Computed values

r2SCAN predicts that the recoil ejection of SiHCl2 from the surface of H-passivated Si0.5Ge0.5(100)-2×1 (one H on every dimer atom) after an uptake of 4.9 HCl/nm² (surface-normal impulse toward the vacuum on all of SiHCl2, linked to the slab by 1 Si–Ge bond, its Si located 2.42 Å below the uppermost atom, 1.22 nm² cell at 0 K) has a length of its Si-Ge bond to the surface (before the kick) of 2.44 Å, a Si-H bond length within the group (before the kick) of 1.47 Å, a mean Si-Cl bond length within the group (before the kick) of 2.05 Å and a total Bader charge of the group (before the kick) of -0.01 e.